Simulation summary

AgSbS in Pnma by r²SCAN => ΔH$_{f}$ -0.14 eV/atom
Ta$_{3}$Nb$_{3}$C$_{4}$ in Amm2 by HSE06 => electronic density of states near the Fermi level (within about 0.4 eV) 0.333 states/eV per atom, Γ-point frequency of the computational cell's topmost phonon branch 575.5 cm⁻¹, ΔH$_{mix}$ relative to Nb$_{3}$C$_{2}$ (P4/mbm) and Ta$_{3}$C$_{2}$ (P4/mbm) -5.913 meV atom⁻¹